Computed values

fluorite-type SiO2 (Fm-3m)
functional: BKS (force field)
energy relative to the P1 structure: 586.0 meV/atom